Computed values

Compound & Symmetry & Method & V/N [Å3/atom] \\
\hline
CaCuAs & P63/mmc & r2SCAN+rVV10 & 19.6 \\